Computed values

orthorhombic Al2Te2Se (Imm2, no. 44) (for T = 300 K) was studied in r²SCAN+rVV10, where its median phonon MFP for thermal transport equals 53 nm, its v_median of heat-carrying phonons equals 1.8 km s⁻¹ and its median phonon lifetime (heat-carrying modes) equals 28 ps.